First-principles data

According to transition-state theory on RPBE//r2SCAN+rVV10, the reaction O-InMe2* + H2O → O-InMe(OH)* + CH4 (co-reactant's ligand exchange; following O-H* + InMe3 → O-InMe2* + CH4; the grafted In is bonded to one O and one OH of the surface) on α-cristobalite SiO2(101) with 4.9 single silanols per nm² (1.63 nm² cell) (remark: r2SCAN+rVV10 missed its lab check on barriers) has a log10 k (s⁻¹) for barrier crossing from the adsorbed state, 300 °C of 3.8 and a log10 k (s⁻¹) for barrier crossing from the adsorbed state, 400 °C of 5.3.
At the transition-state theory on ωB97M-V//r2SCAN+rVV10 level, the reaction Si-H* + HfBr4 → Si-HfBr3* + HBr (ligand exchange on a hydrogen-ended surface) on H-terminated Si(100)-(2×1) with one H per dimer atom (1.18 nm² supercell) (remark: not checked against measurements; the products lie above the transition state) shows a log10 k (s⁻¹) for barrier crossing from the adsorbed state, 300 °C of -2.2 and a log10 k (s⁻¹) for barrier crossing from the adsorbed state, 400 °C of 0.2.
According to transition-state theory on rev-vdW-DF2//r2SCAN+rVV10, the reaction SnH4(g) → SnH3* + H* (dissociative adsorption) at the two atoms of one dimer (bare Ge and bare Ge) on 2×1 reconstruction of the clean Si(001) surface (2.36 nm² supercell) (remark: r2SCAN+rVV10 missed its lab check on barriers) has a log10 k (s⁻¹) for barrier crossing from the adsorbed state, 800 °C of 11.1 and a log10 k (s⁻¹) for barrier crossing from the adsorbed state, 1000 °C of 11.2.